First-principles data

Crystal, Space group, Case, Functional, Remark, Result
orthorhombic Sc4Cu5Ag, Amm2, -, DFT (r2SCAN), -, mean distance from Cu to its 14 nearest neighbours 2.950 Å
tetragonal ScPt6In, P4/mmm, "Cd on the In site (Cd_In), 1 out of 4", DFT-PBEsol, -, density of states within about 0.4 eV of the Fermi level 0.635 states/eV per atom
orthorhombic AgCu2I2Br2, Cmm2, -, GFN1-xTB (tight binding), -, volume 31 Å³ per atom
tetragonal MgCd4O5, I4/mmm, -, SevenNet-0 (machine-learned potential), -, volume 13 Å³ per atom
cubic LaHg2Tl, Fm-3m, -, DFT (r2SCAN), -, lattice constant a 7.536 Å
TaNbAl2, P4/mmm, -, DFT (r2SCAN), -, density of states within about 0.4 eV of the Fermi level 0.453 states/eV per atom
Nb2Co3Zn2, R-3m, "(0001) surface, 6.3 Å film", BLYP, doubtful: it includes the strain energy of another functional's geometry, surface energy 0.9 J/m²
HfTi3Ir2Al16, I4mm, -, DFT-PBEsol, -, volume 16 Å³ per atom
Nb3Ir, Pm-3n, "Ag substituting for Ir, 1 in 8", HSE12s, -, density of states within about 0.4 eV of the Fermi level 0.607 states/eV per atom
cubic Ni3In7, Im-3m, "neutral In interstitial (In_i), calculated in a cell of 40 atoms", DFT-PBEsol, -, density of states within about 0.4 eV of the Fermi level 0.269 states/eV per atom
tetragonal MnPd14Ag, P4/mmm, "neutral Pd vacancy (V_Pd) (site 3 of 5), calculated in a cell of 32 atoms", DFT-PBEsol, -, density of states within about 0.4 eV of the Fermi level 1.388 states/eV per atom; spin polarisation near the Fermi level 5.48 %; net spin moment of the cell 10.16 μB; largest spin moment on one atom 3.980 μB
Ba3Ti2S7, I4/mmm, "neutral Ba vacancy (12-fold site), 24-atom cell, from the pure elements", WC, doubtful: it includes the strain energy of another functional's geometry, formation energy 7.3 eV